Simulation summary

transition-state theory on RPBE-D3(0) on r²SCAN+rVV10 geometries predicts that one He atom on free-standing monolayer 1H-MoTe2 with one Te vacancy in the upper face (remark: not checked against measurements; rough, by a factor of ten or more; no tunnelling) has a log₁₀ of the per-pore translocation rate in s⁻¹ from gas at 25 °C and 1 bar of -61.3 and a log₁₀ of the per-pore translocation rate in s⁻¹ from gas at 400 °C and 1 bar of -23.4.
transition-state theory on HSE06-D3(BJ) on r²SCAN+rVV10 geometries predicts that one Br atom on free-standing monolayer h-BN with a single B vacancy whose 3 rim atoms are replaced by O (remark: not checked against measurements; bonds of the sheet break open; the atom probably desorbs more easily than it passes; rough, by a factor of ten or more; no tunnelling) has a log10 k (k in s⁻¹) for crossing the sheet's penetration barrier at 25 °C, starting from the landing site of -70.9 and a log10 k (k in s⁻¹) for crossing the sheet's penetration barrier at 400 °C, starting from the landing site of -25.3.
transition-state theory on rev-vdW-DF2 on r²SCAN+rVV10 geometries predicts that one B atom on suspended 1H-WS2 monolayer with a closest-spaced top–bottom pair of S vacancies (remark: not checked against measurements; bonds of the sheet break open; only between two bound sites, not for getting free; leaving the opening costs more; rough, by a factor of ten or more; no tunnelling) has a log10 k (k in s⁻¹) for crossing the sheet's penetration barrier at 25 °C, starting from the landing site of -0.7 and a log10 k (k in s⁻¹) for crossing the sheet's penetration barrier at 400 °C, starting from the landing site of 6.9.
transition-state theory on RPBE-D3(0) on r²SCAN+rVV10 geometries gives a single F atom on freestanding graphene with a pore formed by removing one C₆ ring and replacing the 6 edge atoms with O (remark: not checked against measurements; an electronic state is unsure; rough, by a factor of ten or more; no tunnelling) a log10 k (k in s⁻¹) for crossing the sheet's penetration barrier at 25 °C, starting from the landing site of -10.6 and a log10 k (k in s⁻¹) for crossing the sheet's penetration barrier at 400 °C, starting from the landing site of 2.9.
transition-state theory on rev-vdW-DF2 on r²SCAN+rVV10 geometries gives an isolated Se atom on free-standing pristine single-layer 1H-WS2 (remark: not checked against measurements; bonds of the sheet break open; new bonds form within the sheet; the atom probably desorbs more easily than it passes; rough, by a factor of ten or more; no tunnelling) a log10 k (k in s⁻¹) for crossing the sheet's penetration barrier at 25 °C, starting from the landing site of -109.3 and a log10 k (k in s⁻¹) for crossing the sheet's penetration barrier at 400 °C, starting from the landing site of -41.9.
transition-state theory on RPBE-D3(0) on r²SCAN+rVV10 geometries gives one He atom on free-standing monolayer 1H-MoS2 with a vacancy of one Mo and three of its S neighbours (cut from the upper face) (remark: not checked against measurements; the defect has reconstructed, with an atom moved to another site; rough, by a factor of ten or more; no tunnelling) a log₁₀ of the per-pore translocation rate in s⁻¹ from gas at 25 °C and 1 bar of -28.0 and a log₁₀ of the per-pore translocation rate in s⁻¹ from gas at 400 °C and 1 bar of -8.6.
transition-state theory on RPBE-D3(0) on r²SCAN+rVV10 geometries predicts that one H atom on free-standing monolayer h-BN, four-atom hole around one B (that B and its three neighbours removed) (remark: not checked against measurements; bonds of the sheet break open; only between two bound sites, not for getting free; leaving the opening costs more; rough, by a factor of ten or more; no tunnelling) has a log10 k (k in s⁻¹) for crossing the sheet's penetration barrier at 25 °C, starting from the landing site of 9.9 and a log10 k (k in s⁻¹) for crossing the sheet's penetration barrier at 400 °C, starting from the landing site of 11.7.
transition-state theory on RPBE-D3(0) on r²SCAN+rVV10 geometries gives an isolated Br atom on free-standing pristine single-layer 1H-MoS2 (remark: not checked against measurements; bonds of the sheet break open; new bonds form within the sheet; the top may be in a higher spin state; the atom probably desorbs more easily than it passes; rough, by a factor of ten or more; no tunnelling) a log10 k (k in s⁻¹) for crossing the sheet's penetration barrier at 25 °C, starting from the landing site of -139.0 and a log10 k (k in s⁻¹) for crossing the sheet's penetration barrier at 400 °C, starting from the landing site of -55.3.